DFT results

According to optB88-vdW//r²SCAN+rVV10, the reaction [I]* + HfCl4 → Cl* + [I]HfCl3 at a full inhibitor layer of iodoethane (bound by EtI → C2H4* + I* + ½ H2; 2.5 per nm²) on clean ruthenium (0001) surface (A = 1.57 nm² per cell) (remark: not checked against measurements) has a reaction energy (from the separated reactants to the separated products) of 1.21 eV.
According to r²SCAN with half a core hole, an O atom (neighbours Ga at 1.88 Å (which has 4 O), Ga at 2.01 Å (5 O), Zn at 2.08 Å (5 O), In at 2.19 Å (6 O)) in amorphous InGaZnO4 (quenched structure 6, no defects, broadening of 1 eV, energy axis shifted so the ZnO peak matches experiment) (remark: such values missed their lab check; a learned potential made the glass) has an onset of the O K-edge absorption (where the cross-section reaches 0.25 Mb) of 532.43 eV, a centroid of the O K-edge absorption (over 528 to 548 eV) of 539.27 eV, a peak energy of the O K-edge absorption (1st of 3 peaks) of 535.5 eV, a peak energy of the O K-edge absorption (2nd of 3 peaks) of 539.7 eV and a peak energy of the O K-edge absorption (3rd of 3 peaks) of 543.8 eV.
According to HSE06, N on O's site in amorphous In-Zn oxide (In:Zn = 1:2) (at an O site originally bonded to Zn at 1.92 Å, Zn at 1.99 Å, Zn at 2.08 Å, In at 2.10 Å) (remark: a learned potential made the glass; not checked against measurements, and a related check on crystals missed; one site in one model) has a transition level above valence band (+1/-1) of 1.66 eV.
According to rev-vdW-DF2, Ni2In-type AlZr2 has a highest phonon frequency, without LO-TO splitting of 301 cm-1, a zero-point energy of 0.034 eV/atom and a vibrational entropy at 298 K per mole of formula units of 94.7 J/(mol K).
According to r²SCAN+rVV10, polar orthorhombic (Pca21) ZrO2 with Ga on 6.25% of the cation sites and compensating vacancies on 1.56% of the O sites ((111) film at 0% biaxial strain, one quasi-random Zr30Ga2O63 cell) (remark: not checked against measurements) has a mean static permittivity (at fixed strain) of 28.2, a static permittivity normal to the film (at fixed strain) of 29.8, a mean optical permittivity of 4.98, a static permittivity along the long axis a (at fixed strain) of 21.2, a static permittivity along b (at fixed strain) of 27.7 and a static permittivity along the polar axis c (at fixed strain) of 35.6.
According to harmonic transition-state theory on RPBE//rev-vdW-DF2, the reaction tmm* → CH2C(CH)CH2* + H* on Ru/Si-terminated CsCl-type RuSi(110) (tmm: trimethylenemethane) has a log10 of the forward rate constant in s⁻¹ (200 °C) of -0.1, a log10 of the forward rate constant in s⁻¹ (300 °C) of 2.1, a log10 of the forward rate constant in s⁻¹ (400 °C) of 3.7 and a log10 of the backward rate constant in s⁻¹ (300 °C, per site at unit coverages) of 7.6.
At the LAK on r²SCAN geometries level, an O atom (bonded to 3 In and 1 Zn; to 3 In without the defect; 2.46 Å from the defect) at interstitial H (charge -1; as H on metal; nearest metals In at 2.0 Å, In at 2.0 Å, In at 2.7 Å, In at 3.1 Å and In at 3.2 Å) in amorphous In-Zn oxide (In:Zn = 5:1) (remark: such values missed their lab check; a learned potential made the glass; usually not the lowest form at this charge; includes a lasting rearrangement of the glass) shows a quadrupole coupling C_Q of ¹⁷O of -2.38 MHz.
At the r²SCAN+rVV10 level, a C atom (in a molecule with no bond to the surface; bonded to H, N and C; one of 2 alike) of intact adsorbed pyrrole on (101)-oriented α-cristobalite SiO2 with a single-silanol surface concentration of 4.9 × 10¹⁴ cm⁻² (surface coverage 0.61 nm⁻²) shows a bond length C-H of 1.08 Å, a bond length C-N of 1.37 Å, a bond length C-C of 1.38 Å and a height above the adsorbate-free surface's top heavy atom of 2.3 Å.